Computed values

When FeSi-type ruthenium monosilicide is calculated with DFT-HSE06, the lattice thermal conductivity in its best direction at 300 K by the Boltzmann equation in HSE06 is 19.63 W/(m K).
We ran DFT-HSE06 on β-boron oxide (temperature: 300, grain: 1) and found that its lattice thermal conductivity in its best direction at 300 K by the Boltzmann equation in HSE06 is 128.07 W/(m K), its mean lattice thermal conductivity with one isotope of each element at 300 K by the Boltzmann equation in HSE06 is 125.62 W/(m K), its share of the heat-carrying phonons' scattering that is by four-phonon collisions at 300 K by the Boltzmann equation in HSE06 is 2.2 %, its free path beyond which half of the heat is carried at 300 K by the Boltzmann equation in HSE06 is 182.4 nm, its lattice thermal conductivity along a at 300 K by the Boltzmann equation in HSE06 is 127.49 W/(m K) and its lattice thermal conductivity along b at 300 K by the Boltzmann equation in HSE06 is 111.52 W/(m K). When B2O3 (amorphous) is measured, the thermal conductivity is 0.58 W/(m K) (300 K).